First-principles data

Compound & Case & Functional & Remark & Binding energy (positive if bound) relative to interstitial H 6.3 Å into the amorphous In3GaZn2O8 (Fermi level at the VBM of amorphous In3GaZn2O8) [eV] & Binding energy (positive if bound) relative to interstitial H 6.3 Å into the amorphous In3GaZn2O8 (Fermi level at mid-gap of amorphous In3GaZn2O8) [eV] & Binding energy (positive if bound) relative to interstitial H 6.3 Å into the amorphous In3GaZn2O8 (Fermi level at the CBM of amorphous In3GaZn2O8) [eV] \\
\hline
defect complex of Sn_In and H near the interface of amorphous HfO$_2$ on amorphous In$_3$GaZn$_2$O$_8$ & d$_{int}$ = 1.5 Å (in a-In$_3$GaZn$_2$O$_8$, from interface #1) & HSE06 hybrid DFT & one site in one model; not checked against measurements & 0.02 & 0.02 & 0.02 \\